Formula, Symmetry, Case, Functional, Remark, Substitution energy [eV]
TaSi2 (tantalum disilicide), P3212, "Ta-site K, substitution level 1/9", GGA-PBEsol, -, 6.49
V, Im-3m, "Pd substituting for V, 1 in 32", r²SCAN, -, -0.96
Zr5Sn3Si, P63/mcm, "Al substituting for Si, 1 in 4", LDA, doubtful: it includes the strain energy of another functional's geometry, 1.10
CuO (cupric oxide), I4/m, "Cu-site Fe, substitution level 1/16", HSE, "doubtful: the cells may be in different spin or electronic states, so their differences needn't come from the stated change", -11.36
TiCoPtAl, I-4m2, "Ti-site vanadium, substitution level 1/8", GGA-PBEsol, -, 1.07
Zr4Co7Ge6, Im-3m, "Co-site Ga (6-fold site), substitution level 1/14", HSE, -, 2.02
Ag2CdSiS4, Pmn21, "Ag-site Mg, substitution level 1/8", GGA-PBEsol, -, -0.90
IrAl6Si2, P31m, "Ir-site Pt, substitution level 1/6", HSE, -, 0.08